First-principles data

compound	symmetry	system	functional	remark	result	experimental value
inverse spinel In<sub>2</sub>MgO<sub>4</sub>	Imma, #74	-	DD-r2SCANH with spin-orbit coupling	-	excess of the smallest direct bandgap over the fundamental bandgap at the DD-r2SCANH level 0.00 eV	-
NbSi15B8P8	C2	-	r2SCAN	-	formation energy from the elements -0.14 eV/atom	-
Rh<sub>2</sub>Sr<sub>2</sub>Sb	C2/c, #15	(11-2)-oriented surface	r2SCAN	-	E<sub>surf</sub> 0.86 J/m^2	-
Cr	Pm-3n, #223	Cu in dilute solid solution	r2SCAN	-	relaxation volume of the Cu solute -0.5 Å3	-
Ag8GaAl7S16	I-4	-	r2SCAN	-	mass per unit volume 3.99 g cm⁻³; E<sub>compound</sub> − E<sub>competing</sub> phases 0 meV per atom; cohesive energy 3.94 eV/atom	-
CoB<sub>31</sub>N<sub>32</sub>	C2, #5	-	r2SCAN+rVV10	-	average volume per atom 9.0 Å³ per atom	-
Ca2NiPtP2	Pmc21	-	r2SCAN	-	modulus of rigidity 53 GPa; Young's modulus E 135 GPa	-
Mo<sub>7</sub>W	R-3m, #166	-	r2SCAN	-	B<sub>0</sub> 278 GPa	-
Ge<sub>2</sub>SiSe<sub>6</sub>	Ibam, #72	-	r2SCAN+rVV10	-	net magnetic moment μ 0.00 μ_B/atom	-
CuPd<sub>4</sub>Mg	Cmmm, #65	(131)-oriented surface	r2SCAN	-	ΔE<sub>ads</sub> of undissociated CH<sub>4</sub> at the r²SCAN level -0.10 eV	-
SnAl<sub>2</sub>La<sub>2</sub>	P4/mbm, #127	(100)-oriented surface	r2SCAN	-	work function φ 3.04 eV	-
MgSb<sub>4</sub>O<sub>8</sub>	P1, #1	-	r2SCAN	-	average volume per atom 16.0 Å³ per atom	-
ilmenite-type NiMnO3	R-3	-	r2SCAN	-	largest local moment 2.43 μB; magnetization 0.25 T; energy by which FM order is favored over the best competing order -115 meV per magnetic atom	ordered moment = 2.2 μB (for Mn, neutron diffraction), saturation magnetisation = 0.126 T (ilmenite, 298 K)
rhombohedral SrHf(BO3)2	R-3	-	HSE06	-	calculated minimum vertical gap between the valence and conduction bands 7.18 eV	-
monoclinic LiNO2·H2O	#14	-	DD-r2SCANH	-	excess of the smallest direct bandgap over the fundamental bandgap at the DD-r2SCANH level 0.03 eV	-
GdVO4	I41/a	wavelength: 589	HSE06 with independent particles, at 589 nm	-	n at 589 nm (HSE06, for ħω < direct E<sub>g</sub>) 2.19; refractive-index anisotropy Δn at 589 nm from the HSE06 electronic structure (when below the direct energy gap) 0.108	-
Ag2TiTeO6	R3	neutral O vacancy	HSE06	-	change in net spin moment caused by a single vacancy 0.00 μB	-
MoIn<sub>31</sub>O<sub>32</sub>	I4mm, #107	-	HSE06	-	calculated energy band gap 1.03 eV	-
Rb<sub>2</sub>TeSe<sub>4</sub>	C2/m, #12	(22-1)-oriented surface	r2SCAN+rVV10	-	E<sub>surf</sub> 0.32 J/m^2	-
Al<sub>3</sub>Ag<sub>7</sub>	Pmmn, #59	slab: large	r2SCAN	−2.90 eV on another face	difference in adsorption energy (O minus OOH) at the r2SCAN level -3.63 eV	-
Y2GaSn	P21/m	-	r2SCAN+rVV10	the magnetic order is undecided	largest local moment 0.06 μB; magnetization 0.04 T; unsigned degree of spin polarisation at E<sub>F</sub> 14 %; energy by which FM order is favored over the best competing order 2 meV per magnetic atom	-
TiS<sub>2</sub>	R-3m, #166	oxygen interstitial	r2SCAN+rVV10, against HSE06's band edges	-	donor ionisation energy (E<sub>C</sub> − E<sub>D</sub>) 0.43 eV; deepest defect transition level, from the nearer of the VBM and CBM 0.22 eV	-
SnBa<sub>4</sub>S<sub>5</sub>	R-3m, #166	-	r2SCAN	-	r2SCAN-calculated ε<sub>inf</sub> 5.50	-
PbBa<sub>3</sub>Te<sub>4</sub>	Pmmm, #47	-	HSE06	-	calculated energy band gap 2.18 eV	-
PdCo<sub>3</sub>	P6<sub>3</sub>/mmc, #194	(30-31)-oriented surface	r2SCAN	-	E<sub>surf</sub> 2.16 J/m^2	-
Ni<sub>4</sub>La<sub>2</sub>Ge<sub>3</sub>As	P4mm, #99	(103)-oriented surface, nonmagnetic calculation	r2SCAN	-	E<sub>surf</sub> 1.03 J/m^2	-
BeZrB	P-6m2, #187	-	r2SCAN	-	formation energy from the elements -0.63 eV/atom	-
SnGe<sub>3</sub>	P-4m2, #115	Sc in dilute solid solution	r2SCAN	-	enthalpy of dissolution per Sc atom 0.23 eV; solution energy of Sc referenced to its chemical potential at saturation 2.02 eV; relaxation volume of the Sc solute 14.0 Å3	-
AlNiTh	P-62m, #189	-	r2SCAN	-	average volume per atom 19.3 Å³ per atom	-
Al<sub>4</sub>Cu<sub>3</sub>AgTe<sub>8</sub>	P1, #1	-	r2SCAN+rVV10	-	average volume per atom 27.8 Å³ per atom	-
MoCrC	P21/c	no spin	r2SCAN	-	formation energy from the elements 0.00 eV/atom	-
Pb<sub>3</sub>Ba<sub>3</sub>Li	C2/m, #12	-	r2SCAN+rVV10	-	modulus of rigidity 17 GPa; Young's modulus E 42 GPa	-